Simulation summary

1. monoclinic intermetallic ZrNbCo2 (space group P2_1/m): r²SCAN N(E_F) 0.69 per eV per atom
2. tetragonal CeYS2F2 (space group P4mm): r²SCAN N(E_F) 0.015 per eV per atom
3. monoclinic intermetallic Sr2Ag (space group C2/m): r²SCAN N(E_F) 0.77 per eV per atom
4. monoclinic Ho2CoGe2 (holmium cobalt germanide) (space group C2/m): r²SCAN N(E_F) 0.57 per eV per atom
5. Ti2Rh3Ir3 (space group Pm): r²SCAN N(E_F) 0.69 per eV per atom
6. Ca2Ga3Al (space group Cm): r²SCAN N(E_F) 0.26 per eV per atom
7. La3Ni8Sn (space group R3m): r²SCAN N(E_F) 0.71 per eV per atom
8. orthorhombic intermetallic Au2ZnIn (space group Pmmn): r²SCAN N(E_F) 0.32 per eV per atom